Calculated properties

DFT-PBE run on rock-salt ZrAs finished: a-axis length = 5.462 angstrom, D_calc = 6.772 g/cm³, nearest-neighbor distance averaged over all atoms = 2.731 angstrom, shortest Zr nearest-neighbour distance = 2.731 angstrom, longest Zr bond length in the first coordination shell = 2.731 angstrom; vs experiment: a = 5.434 Å (B1)